Simulation summary

Within PBE+U, a 2D form of Cr$_{4}$O$_{4}$BrCl$_{3}$ (remark: doubtful: it includes the strain energy of another functional's geometry) is found to have an alloy formation energy referenced to the corresponding CrOBr and CrOCl sheets of -0.647 meV per atom.